First-principles data

r²SCAN predicts that an O atom (bonded to 1 In, 1 Ga and 1 Zn; 3.41 Å from the defect) at an O vacancy holding two H (charge +2; as one H on metal and a hydroxyl; the missing O was bonded to 1 In, 1 Ga and 1 Zn; nearest metals Ga at 2.0 Å, In at 2.2 Å, Zn at 2.2 Å, Ga at 3.2 Å and Ga at 3.8 Å) in In-Ga-Zn oxide (amorphous, 1:4:1 metal atomic ratio) (remark: such values missed their lab check; a learned potential made the glass) has a ¹⁷O NMR quadrupolar coupling parameter C_Q of 5.97 MHz and an asymmetry parameter of the nuclear quadrupole interaction of 0.16.
HSE06 on r2SCAN geometries gives an O atom (bonded to 1 In, 1 Ga and 1 Zn; to 2 In, 1 Ga and 1 Zn without the defect; 1.81 Å from the defect) at an O vacancy holding two H (charge +2; as one H on metal and a hydroxyl; the missing O was bonded to 3 In and 1 Zn; nearest metals In at 2.2 Å, In at 2.4 Å, Zn at 2.5 Å, In at 3.1 Å and In at 3.2 Å) in In-Ga-Zn oxide (amorphous, 1:3:6 metal atomic ratio) (remark: such values missed their lab check; a learned potential made the glass) a ¹⁷O NMR quadrupolar coupling parameter C_Q of 3.70 MHz.
r²SCAN predicts that an O atom (bonded to 2 In and 1 Ga; to 3 In and 1 Ga without the defect; 2.85 Å from the defect) at an O vacancy (charge +2; the missing O was bonded to 1 In, 1 Ga and 1 Zn; nearest metals In at 2.2 Å, Ga at 2.5 Å, Zn at 2.7 Å, Zn at 2.7 Å and In at 3.5 Å) in In-Ga-Zn oxide (amorphous, 3:2:1 metal atomic ratio) (remark: such values missed their lab check; a learned potential made the glass) has a ¹⁷O NMR quadrupolar coupling parameter C_Q of 2.96 MHz and an asymmetry parameter of the nuclear quadrupole interaction of 0.60.
HSE06 on r2SCAN geometries gives an O atom (bonded to 2 In, 1 Ga and 1 Zn; 2.56 Å from the defect) at an O vacancy with one H 5.5 Å away (charge +1; as H on metal; the missing O was bonded to 1 In and 2 Ga; the metals nearest to the vacant site are Ga at 1.8 Å, Ga at 2.1 Å, In at 2.3 Å, Ga at 2.8 Å and Ga at 3.3 Å) in In-Ga-Zn oxide (amorphous, 2:3:1 metal atomic ratio) (remark: such values missed their lab check; a learned potential made the glass) a ¹⁷O NMR quadrupolar coupling parameter C_Q of 1.71 MHz.
r²SCAN predicts that an O atom (bonded to 4 Zn; 3.96 Å from the defect) at an O vacancy (charge 0; the missing O was bonded to 2 Ga and 1 Zn; nearest metals Ga at 1.3 Å, Ga at 1.5 Å, Zn at 2.6 Å, Zn at 3.1 Å and Zn at 3.1 Å) in amorphous gallium zinc oxide with an atomic Ga:Zn ratio of 1:5 (remark: such values missed their lab check; a learned potential made the glass) has a ¹⁷O NMR quadrupolar coupling parameter C_Q of 1.25 MHz and an asymmetry parameter of the nuclear quadrupole interaction of 0.68.
HSE06 on r2SCAN geometries gives an O atom (of a hydroxyl; neighbours Zn at 2.05 Å (which has 5 O), Zn at 2.06 Å (5 O), In at 2.21 Å (6 O); H at 0.985 Å; 0.98 Å from the defect) at interstitial H (charge -1; as a hydroxyl; nearest metals In at 2.3 Å, In at 2.5 Å, Zn at 2.5 Å, Zn at 2.6 Å and Zn at 2.7 Å) in In-Ga-Zn oxide (amorphous, 2:1:3 metal atomic ratio) (remark: such values missed their lab check; a learned potential made the glass; metals trap two of the electrons, and in HSE06 such forms are almost never as stable as charge +1) a ¹⁷O NMR quadrupolar coupling parameter C_Q of -5.40 MHz and an asymmetry parameter of the nuclear quadrupole interaction of 0.17.
LAK on r2SCAN geometries predicts that an O atom (bonded to 1 In and 2 Zn; 3.07 Å from the defect) at an O vacancy (charge +2; the missing O was bonded to 2 In and 2 Zn; nearest metals Zn at 2.3 Å, In at 2.3 Å, In at 2.3 Å, Zn at 2.8 Å and Zn at 3.2 Å) in In-Ga-Zn oxide (amorphous, 1:1:2 metal atomic ratio) (remark: such values missed their lab check; a learned potential made the glass) has a ¹⁷O NMR quadrupolar coupling parameter C_Q of 5.18 MHz.
r²SCAN gives an O atom (bonded to 1 In, 1 Ga and 1 Zn at 1.84 to 2.11 Å) in In-Ga-Zn oxide (amorphous, 5:1:3 metal atomic ratio) (pristine structure from quench run 5) (remark: such values missed their lab check; a learned potential made the glass) a ¹⁷O NMR quadrupolar coupling parameter C_Q of 5.45 MHz and an asymmetry parameter of the nuclear quadrupole interaction of 0.31.
LAK on r2SCAN geometries gives an O atom (bonded to 3 Ga; 3.39 Å from the defect) at an O vacancy holding one H (charge -1; as H on metal; the missing O was bonded to 2 Ga and 1 Zn; nearest metals Ga at 1.6 Å, Ga at 1.6 Å, Zn at 2.3 Å, Ga at 2.9 Å and Ga at 3.1 Å) in amorphous gallium zinc oxide with an atomic Ga:Zn ratio of 5:1 (remark: such values missed their lab check; a learned potential made the glass; metals trap two of the electrons) a ¹⁷O NMR quadrupolar coupling parameter C_Q of 4.16 MHz.
r²SCAN predicts that an O atom (bonded to 1 In and 3 Zn at 1.95 to 2.29 Å) in amorphous indium zinc oxide with an atomic In:Zn ratio of 1:5 (pristine structure from quench run 6) (remark: such values missed their lab check; a learned potential made the glass) has a ¹⁷O NMR quadrupolar coupling parameter C_Q of -2.93 MHz and an asymmetry parameter of the nuclear quadrupole interaction of 0.23.
LAK on r2SCAN geometries gives an O atom (bonded to 3 Ga; 3.28 Å from the defect) at interstitial H (charge -1; as a hydroxyl; nearest metals Ga at 2.3 Å, Ga at 2.6 Å, In at 2.7 Å, Ga at 2.8 Å and Ga at 3.1 Å) in amorphous indium gallium oxide with an atomic In:Ga ratio of 1:5 (remark: such values missed their lab check; a learned potential made the glass; metals trap two of the electrons, and in HSE06 such forms are almost never as stable as charge +1) a ¹⁷O NMR quadrupolar coupling parameter C_Q of 4.47 MHz.
LAK on r2SCAN geometries gives an O atom (bonded to 1 In, 1 Ga and 1 Zn; 3.74 Å from the defect) at interstitial H (charge -1; as H on metal; nearest metals Zn at 1.7 Å, In at 2.0 Å, Zn at 2.8 Å, In at 3.3 Å and Zn at 3.4 Å) in In-Ga-Zn oxide (amorphous, 1:1:4 metal atomic ratio) (remark: such values missed their lab check; a learned potential made the glass; usually not the lowest form at this charge) a ¹⁷O NMR quadrupolar coupling parameter C_Q of 4.33 MHz.